Simulation summary

[r²SCAN] cesium uranate [I4/mmm], point defect Nb_U, 1 in 5: net μ_spin per cell = 1 μ_B, maximum site-projected spin moment = 0.173 μ_B
[r²SCAN] Pd3Se2 [R32], point defect Se_i^{0}, 45-atom cell: maximum host-atom displacement Δr_max = 2.291 Å
[MACE-MPA-0 (machine-learned potential)] Cs2Ga2As2O [C2/m] (remark: without LO-TO splitting): ω_max(Γ) = 572 cm^-1
[r2SCAN+SOC] PdAu3In3Sn3 [P3m1], point defect Sn_Au^{0} (next to 1 Au, 1 In and 6 Sn), 30-atom cell (remark: doubtful): density of states within about 0.4 eV of the Fermi energy = 0.356 states/eV per atom
[GGA-PBEsol] TaCo4Al3 [I4/mmm], point defect Ga_Al (site 2 of 2), 1 in 12: ΔE_sub = 0.5 eV
[GGA-PBEsol] MgYCu2 [Fm-3m], point defect Pd_Cu, 12.5% Pd: density of states within about 0.4 eV of the Fermi energy = 0.626 states/eV per atom
[r²SCAN] Sc3Zn2Ga [P-3m1]: calculated bandgap energy = 0.0 eV
[r²SCAN] MgPt6Al [P4/mmm], point defect Mg_Pt^{0} (next to 4 Al and 8 Pt), 32-atom cell: average outward movement of the atoms coordinating the defect site = -0.001 Å, maximum host-atom displacement Δr_max = 0.100 Å